Computed values

- orthorhombic Zr<sub>2</sub>ZnGa<sub>7</sub> in Pmmm: PBE ΔH<sub>f</sub> -0.4 eV atom⁻¹
- trigonal BaFe<sub>2</sub>Si<sub>2</sub>O<sub>8</sub> in P31m: r²SCAN+U largest site-resolved magnetic moment 3.69 Bohr magnetons, μ_0M_s 0.00 T, min(E<sub>non</sub>-FM) − E<sub>FM</sub> -261 meV per magnetic atom
- tetragonal NaTe in P4<sub>2</sub>/mnm: r²SCAN+rVV10 magnetic moment 0.0 μ_B/atom
- tetragonal CsN<sub>3</sub>: r2SCAN volume per atom 22 A^3/atom